Simulation summary

Y3O3Te (R-3, no. 148)
functional: r2SCAN
ab-plane effective electron mass: 0.54 m_0
electron effective mass along c: 2.5 m_0

C16H19BrO3S (P-1, no. 2)
functional: r2SCAN+rVV10
electron effective mass at 26° from [110]: 1.5 m_0
electron effective mass at 12° from [1−10]: 3.9 m_0

Na4Ga2S5 (P2_1/c, no. 14)
functional: r2SCAN
effective mass of conduction electrons along a direction inclined 13° to the reciprocal lattice vector a*: 0.30 m_0
me* along b: 0.34 m_0
electron effective mass at 13° from the c axis: 0.35 m_0

SrCuInS3 (Cmcm, no. 63)
functional: r2SCAN
me* along a: 0.24 m_0
me* along b: 0.30 m_0
electron effective mass along c: 0.35 m_0

C2H9N2O5PTi (P2_1/c, no. 14)
functional: r2SCAN+U+rVV10
me* along b: 1.6 m_0
electron effective mass along c: 7.5 m_0

C2H6N4O4PRb (Fdd2, no. 43)
functional: r2SCAN+rVV10
me* along b: 6.8 m_0
me* along a: 11 m_0
electron effective mass along c: 28 m_0

CsMn2SnCl8 (P-3, no. 147)
functional: r2SCAN+U+rVV10
ab-plane effective electron mass: 1.0 m_0
electron effective mass along c: 0.50 m_0

LiZnF3 (R3c, no. 161)
functional: r2SCAN
ab-plane effective electron mass: 0.57 m_0
electron effective mass along c: 0.54 m_0

Ra3VO5 (I4/mcm)
functional: r2SCAN+U
ab-plane effective electron mass: 5.5 m_0
electron effective mass along c: 7.6 m_0

barium diselenide (C2/c, no. 15)
functional: r2SCAN+rVV10
me* along a: 0.13 m_0
me* along b: 0.46 m_0
me* (⊥ ab): 5.4 m_0

BaCaBr4 (P2/c, no. 13)
functional: r2SCAN+rVV10
electron effective mass at 4° from the c axis: 0.42 m_0
effective mass of conduction electrons along a direction inclined 4° to the reciprocal lattice vector a*: 0.47 m_0
me* along b: 0.49 m_0

C13H20Cl2N2Ru (Cc, no. 9)
functional: r2SCAN+rVV10
electron effective mass along c: 2.6 m_0
me* along b: 6.8 m_0

Li3LaCe2S6 (C2/m, no. 12)
functional: r2SCAN
me* (⊥ ab): 0.67 m_0
me* along a: 0.96 m_0
me* along b: 0.96 m_0

In5Br4Cl (R-3m, no. 166)
functional: r2SCAN+rVV10
ab-plane effective electron mass: 0.34 m_0
electron effective mass along c: 0.21 m_0

NaCu2AmF8 (I422, no. 97)
functional: r2SCAN
ab-plane effective electron mass: 5.2 m_0
electron effective mass along c: 3.7 m_0

PdVF6 (P-1, no. 2)
functional: r2SCAN+U
electron effective mass at 43° from the c axis: 2.1 m_0
electron effective mass perpendicular to the bc plane: 11 m_0
electron effective mass at 43° from the b axis: 16 m_0